Calculations on Sc2GaC (No. 15) with r²SCAN yield a minimum Sc–C interatomic distance of 2.26 Å and a minimum Sc–Ga interatomic distance of 3.03 Å.
With r²SCAN, we obtain for BaPd5Bi2 (No. 71) a minimum Pd–Bi interatomic distance of 2.70 Å, a first-neighbor distance r(Pd–Pd) of 2.72 Å and a minimum Ba–Pd interatomic distance of 3.42 Å.
With r²SCAN, we obtain for Sr2Pt4ZnAs3 (No. 115) a minimum Pt–As interatomic distance of 2.51 Å, a minimum Pt–Zn interatomic distance of 2.53 Å and a minimum Sr–Zn interatomic distance of 3.33 Å.
Calculations on V7Ir (No. 139) with r²SCAN yield a first-neighbor distance r(V–V) of 2.54 Å and a minimum V–Ir interatomic distance of 2.59 Å.